First-principles data

| Crystal | Space group | System | Theory | Result |
|---|---|---|---|---|
| Ti3Mo2Rh | P4/mmm | - | PET-OMAD-S (machine-learned potential) | heat of formation -0.37 eV atom⁻¹ |
| B19 MoRh | Pmma | - | vdW-DF3-opt1 | heat of formation -0.22 eV atom⁻¹ |
| Y2Sc2GaN5 | Immm | - | PBEsol | lowest optical phonon frequency at Γ (imaginary shown as negative) -187.8 cm^-1 |
| Cd2GaPN4 | Pmn21 | - | WC | calculated E_gap 0.74 eV |
| InCl | Cmcm | +1.5% biaxial strain in the (001) plane, other dimensions held | r2SCAN | ΔE vs. the undeformed cell 1.152 meV per atom; avg. in-plane stress (+ = tension) 0.399 GPa |
| Hf3NbCN3 | Amm2 | - | PBEsol | density of states within about 0.2 eV of the Fermi energy 0.312 states/eV per atom |
| barium hexafluoronickelate(IV) | R-3m | -1% axial strain in the [1-100] direction | PBEsol | V/N 13.3 Å3/atom |
| LaIr2Al3 | P6/mmm | - | LAK | density of states within about 0.2 eV of the Fermi energy 0.528 states/eV per atom |